Computed values

When YSc₂N₃ (yttrium scandium nitride) (P3̄m1) (pressurized to 12 GPa) is calculated with GGA-PBE, the change in volume is -5.664 %.